First-principles data

crystal	space group	case	theory	result
CoFePt	P63/mmc	-	MACE-MPA-0 (machine-learned potential)	B0 209 GPa
LuNbO6Sr2	C2/m	lattice fixed to that of Sr2LaNbO6	HSE06 hybrid DFT	theoretical minimum direct energy gap 4.707 eV